First-principles data

Formula	Symmetry	System	Theory	Remark	Result
La₂Pd₃Zn₆	P6̄2m, #189	(101̄0) surface plane, d_slab = 13.2 Å	HISS	doubtful	average DOS within approximately ±0.2 eV of the Fermi level 0.390 states/eV per atom
MgCdZnS3	Imm2	-	PET-OMat-S+D3(BJ) (machine-learned potential)	-	min. optical phonon freq. at Γ (imag. as negative) 57.70 cm⁻¹
TiAlV₂C₄	C2/m, #12	(010) surface plane, d_slab = 7.4 Å	HSE06	doubtful: it includes the strain energy of another functional's geometry	γ_surf 3.26 J/m^2
Ru₄NiAl₅	P4/mmm, #123	-	PBEsol	-	volume per atom 12.9 Å3/atom